First-principles data

Within optB88-vdW//rev-vdW-DF2, Zr₄Al₃ (P6/mmm) is found to have a harmonic formation enthalpy at 298 K of -0.464 eV atom⁻¹. Ti₃O₅ (C2/m) was studied in optB88-vdW//rev-vdW-DF2 (remark: not checked against measurements), where its ΔfH at T = 298 K, harmonic, referenced to Ti(s) + O₂(g) at p(O₂) = 1 bar equals -3.218 eV atom⁻¹. cubic Ti₂C was studied in optB88-vdW//rev-vdW-DF2 (remark: not checked against measurements), where its harmonic formation enthalpy at 298 K equals -0.711 eV atom⁻¹. Within optB88-vdW//rev-vdW-DF2, triclinic WO3 (P-1) (remark: not checked against measurements; has imaginary modes) is found to have a ΔfH at T = 298 K, harmonic, referenced to W(s) + O₂(g) at p(O₂) = 1 bar of -2.364 eV atom⁻¹. D011 NiAl₃ was studied in r2SCAN+rVV10//rev-vdW-DF2, where its harmonic formation enthalpy at 298 K equals -0.403 eV atom⁻¹. Within optB88-vdW//rev-vdW-DF2, alpha-MoSi₂ (I4/mmm) is found to have a harmonic formation enthalpy at 298 K of -0.330 eV atom⁻¹. PdP2 (C2/c) was studied in r2SCAN+rVV10//rev-vdW-DF2 (remark: not checked against measurements; counts from a falsely ferromagnetic state of an element), where its enthalpy of formation at 298 K from solid Pd and black phosphorus (harmonic approximation) equals -0.492 eV atom⁻¹. Ni₂H (P3̄m1) was studied in r2SCAN+rVV10//rev-vdW-DF2 (remark: not checked against measurements), where its ΔfH at T = 298 K, harmonic, referenced to Ni(s) + H₂(g) at p(H₂) = 1 bar equals 0.016 eV atom⁻¹. cubic Zn₃N₂ was studied in r2SCAN+rVV10//rev-vdW-DF2 (remark: not checked against measurements), where its ΔfH at T = 298 K, harmonic, referenced to Zn(s) + N₂(g) at p(N₂) = 1 bar equals -0.074 eV atom⁻¹. Within RPBE//rev-vdW-DF2, hexagonal ZrP (remark: not checked against measurements) is found to have an enthalpy of formation at 298 K from solid Zr and black phosphorus (harmonic approximation) of -1.405 eV atom⁻¹. Within optB88-vdW//rev-vdW-DF2, CrB-type HfAl (Cmcm) is found to have a harmonic formation enthalpy at 298 K of -0.397 eV atom⁻¹. alpha-B₆O was studied in RPBE//rev-vdW-DF2 (remark: not checked against measurements), where its enthalpy of formation at 298 K from α-boron and O₂ gas at 1 bar (harmonic approximation) equals -0.642 eV atom⁻¹. B20 PtAl (P213) was studied in optB88-vdW//rev-vdW-DF2, where its harmonic formation enthalpy at 298 K equals -1.051 eV atom⁻¹. Rh₃P₂ (P4̄m2) was studied in r2SCAN+rVV10//rev-vdW-DF2 (remark: not checked against measurements; has imaginary modes), where its enthalpy of formation at 298 K from solid Rh and black phosphorus (harmonic approximation) equals -0.757 eV atom⁻¹. Nb2Al (P42/mnm) was studied in rev-vdW-DF2, where its harmonic formation enthalpy at 298 K equals -0.281 eV atom⁻¹. Within optB88-vdW//rev-vdW-DF2, Sc₇P₃ (P6₃mc) (remark: not checked against measurements) is found to have an enthalpy of formation at 298 K from solid Sc and black phosphorus (harmonic approximation) of -1.014 eV atom⁻¹. Within rev-vdW-DF2, ZrBr₂ (R3̄) (remark: not checked against measurements; has imaginary modes; open d shells are described poorly without a U) is found to have a ΔfH at T = 298 K, harmonic, referenced to Zr(s) + Br₂(g) at p(Br₂) = 1 bar of -1.465 eV atom⁻¹. C54 TiSi₂ was studied in r2SCAN+rVV10//rev-vdW-DF2, where its harmonic formation enthalpy at 298 K equals -0.561 eV atom⁻¹. Within RPBE//rev-vdW-DF2, NbI₄ (Cmc2₁) (remark: not checked against measurements) is found to have a ΔfH at T = 298 K, harmonic, referenced to Nb(s) + I2(g) at p(I2) = 1 bar of -0.431 eV atom⁻¹. VF₅ (Pnma) was studied in r2SCAN+rVV10//rev-vdW-DF2 (remark: not checked against measurements; has imaginary modes), where its ΔfH at T = 298 K, harmonic, referenced to V(s) + F₂(g) at p(F₂) = 1 bar equals -2.931 eV atom⁻¹. WOCl4 (I4) was studied in rev-vdW-DF2 (remark: not checked against measurements; has imaginary modes), where its enthalpy of formation at 298 K, harmonic phonons, from solid W with O₂ gas at 1 bar and Cl₂ gas at 1 bar equals -1.344 eV atom⁻¹. Within rev-vdW-DF2, Hf5Si3 (P63/mcm) is found to have a harmonic formation enthalpy at 298 K of -0.728 eV atom⁻¹. Within r2SCAN+rVV10//rev-vdW-DF2, β-PtI2 (P21/c) (remark: not checked against measurements) is found to have a ΔfH at T = 298 K, harmonic, referenced to Pt(s) + I2(g) at p(I2) = 1 bar of -0.426 eV atom⁻¹. rhombohedral B₄C was studied in optB88-vdW//rev-vdW-DF2 (remark: not checked against measurements), where its harmonic formation enthalpy at 298 K equals -0.056 eV atom⁻¹. Within r2SCAN+rVV10//rev-vdW-DF2, MnP-type PdSi (Pnma) (remark: counts from a falsely ferromagnetic state of an element) is found to have a harmonic formation enthalpy at 298 K of -0.519 eV atom⁻¹. Mo₃Al₈ (C2/m) was studied in optB88-vdW//rev-vdW-DF2, where its harmonic formation enthalpy at 298 K equals -0.325 eV atom⁻¹. Within r2SCAN+rVV10//rev-vdW-DF2, Nb7P4 (C2/m) (remark: not checked against measurements) is found to have an enthalpy of formation at 298 K from solid Nb and black phosphorus (harmonic approximation) of -0.991 eV atom⁻¹. Within optB88-vdW//rev-vdW-DF2, ε-Cu₁₅Si₄ is found to have a harmonic formation enthalpy at 298 K of -0.013 eV atom⁻¹. Within optB88-vdW//rev-vdW-DF2, AlB2-type NbB₂ (remark: not checked against measurements) is found to have a harmonic formation enthalpy at 298 K of -0.691 eV atom⁻¹. Hf₅Si₄ (P4₁2₁2) was studied in rev-vdW-DF2, where its harmonic formation enthalpy at 298 K equals -0.788 eV atom⁻¹. Within optB88-vdW//rev-vdW-DF2, D8m W₅Si₃ is found to have a harmonic formation enthalpy at 298 K of -0.069 eV atom⁻¹. Within r2SCAN+rVV10//rev-vdW-DF2, WO2Cl2 (Pmc21) (remark: not checked against measurements; has imaginary modes) is found to have an enthalpy of formation at 298 K, harmonic phonons, from solid W with O₂ gas at 1 bar and Cl₂ gas at 1 bar of -1.781 eV atom⁻¹.